First-principles data

* Ga2SnF8 (No. 164): r²SCAN shifted to the HSE06 gap photon energy hν at the 1 per micron onset of direct absorption 4.07 eV, computed absorption onset energy minus bandgap 0.19 eV, photon energy hν at the 10 per micron onset of direct absorption 4.10 eV, direct-transition absorption coefficient α(589 nm) 0.00 per μm, ideal PCE at 0.5 μm absorber thickness (direct transitions only) 0.0 %
* barium hydroxybromide (No. 186): r²SCAN shifted to the HSE06 gap photon energy hν at the 1 per micron onset of direct absorption 5.86 eV, computed absorption onset energy minus bandgap 0.02 eV, photon energy hν at the 10 per micron onset of direct absorption 6.62 eV, direct-transition absorption coefficient α(589 nm) 0.00 per μm, ideal PCE at 0.5 μm absorber thickness (direct transitions only) 0.0 %
* LiAc(CN2)2 (P21/m): r²SCAN shifted to the HSE06 gap photon energy hν at the 1 per micron onset of direct absorption 4.93 eV, computed absorption onset energy minus bandgap 0.45 eV, photon energy hν at the 10 per micron onset of direct absorption 5.47 eV, direct-transition absorption coefficient α(589 nm) 0.00 per μm, ideal PCE at 0.5 μm absorber thickness (direct transitions only) 0.0 %
* K2TaF7 (Pnma): r²SCAN shifted to the HSE06 gap photon energy hν at the 1 per micron onset of direct absorption 8.03 eV, computed absorption onset energy minus bandgap 0.13 eV, photon energy hν at the 10 per micron onset of direct absorption 8.66 eV, direct-transition absorption coefficient α(589 nm) 0.00 per μm, ideal PCE at 0.5 μm absorber thickness (direct transitions only) 0.0 %
* YIrF6 (No. 148): r²SCAN shifted to the HSE06 gap+SOC photon energy hν at the 1 per micron onset of direct absorption 4.38 eV, computed absorption onset energy minus bandgap 0.23 eV, photon energy hν at the 10 per micron onset of direct absorption 6.83 eV, direct-transition absorption coefficient α(589 nm) 0.00 per μm, ideal PCE at 0.5 μm absorber thickness (direct transitions only) 0.0 %
* C7H7BN2O (No. 14): r²SCAN+rVV10 shifted to the HSE06 gap photon energy hν at the 1 per micron onset of direct absorption 3.81 eV, computed absorption onset energy minus bandgap 0.03 eV, photon energy hν at the 10 per micron onset of direct absorption 3.91 eV, direct-transition absorption coefficient α(589 nm) 0.00 per μm, ideal PCE at 0.5 μm absorber thickness (direct transitions only) 0.2 %
* C7H9Cl2GaN (No. 12): r²SCAN+rVV10 shifted to the HSE06 gap photon energy hν at the 1 per micron onset of direct absorption 4.87 eV, computed absorption onset energy minus bandgap 0.68 eV, photon energy hν at the 10 per micron onset of direct absorption 4.92 eV, direct-transition absorption coefficient α(589 nm) 0.00 per μm, ideal PCE at 0.5 μm absorber thickness (direct transitions only) 0.0 %
* Li2Th(AsO4)2 (No. 14): r²SCAN shifted to the HSE06 gap photon energy hν at the 1 per micron onset of direct absorption 6.46 eV, computed absorption onset energy minus bandgap 0.21 eV, photon energy hν at the 10 per micron onset of direct absorption 6.90 eV, direct-transition absorption coefficient α(589 nm) 0.00 per μm, ideal PCE at 0.5 μm absorber thickness (direct transitions only) 0.0 %
* LiAgCaBr4 (No. 74): r²SCAN+rVV10 shifted to the HSE06 gap photon energy hν at the 1 per micron onset of direct absorption 4.42 eV, computed absorption onset energy minus bandgap 0.12 eV, photon energy hν at the 10 per micron onset of direct absorption 5.31 eV, direct-transition absorption coefficient α(589 nm) 0.00 per μm, ideal PCE at 0.5 μm absorber thickness (direct transitions only) 0.0 %
* MgVBr4 (No. 10): r²SCAN+U+rVV10 shifted to the HSE06 gap photon energy hν at the 1 per micron onset of direct absorption 4.49 eV, computed absorption onset energy minus bandgap 0.15 eV, photon energy hν at the 10 per micron onset of direct absorption 5.67 eV, direct-transition absorption coefficient α(589 nm) 0.00 per μm, ideal PCE at 0.5 μm absorber thickness (direct transitions only) 0.0 %
* CsBe2MoF8 (No. 148): r²SCAN+U shifted to the HSE06 gap photon energy hν at the 1 per micron onset of direct absorption 7.24 eV, computed absorption onset energy minus bandgap 2.55 eV, photon energy hν at the 10 per micron onset of direct absorption 7.42 eV, direct-transition absorption coefficient α(589 nm) 0.00 per μm, ideal PCE at 0.5 μm absorber thickness (direct transitions only) 0.0 %
* Mg3Si2O5(OH)4 (P63cm): r²SCAN+rVV10 shifted to the HSE06 gap photon energy hν at the 1 per micron onset of direct absorption 6.32 eV, computed absorption onset energy minus bandgap 0.04 eV, photon energy hν at the 10 per micron onset of direct absorption 8.76 eV, direct-transition absorption coefficient α(589 nm) 0.00 per μm, ideal PCE at 0.5 μm absorber thickness (direct transitions only) 0.0 %